With r2SCAN+rVV10, we obtain for a freestanding (011)-oriented HfO2 thin film 8 cation layers thick, cut from the ferroelectric orthorhombic Pca2_1 phase (polar axis: c, adsorbed HCl: 1 per face, cell area: 37 Å²) (remark: not checked against measurements; it may have no barrier to the lower form; only metastable) a cation Bader charge averaged over cation layer 1 (layer 1 at the positive polar face) of 2.59 e, a cation Bader charge averaged over cation layer 2 (layer 1 at the positive polar face) of 2.66 e, a cation Bader charge averaged over cation layer 3 (layer 1 at the positive polar face) of 2.65 e, a cation Bader charge averaged over cation layer 4 (layer 1 at the positive polar face) of 2.66 e, a cation Bader charge averaged over cation layer 5 (layer 1 at the positive polar face) of 2.66 e and a cation Bader charge averaged over cation layer 6 (layer 1 at the positive polar face) of 2.66 e.